With HSE06, we obtain for the Ir interstitial (Irᵢ) in monoclinic hafnium oxide (P2₁/c, monoclinic) (net spin 1 μB at charge +4 and 0 μB at charge +3) (remark: an unsure charge correction) an offset ΔQ of the potential energy curve minima for charge states +4 and +3 of 1.84 amu^½ Å and a largest atom displacement on changing charge state, +4/+3 of 0.07 Å.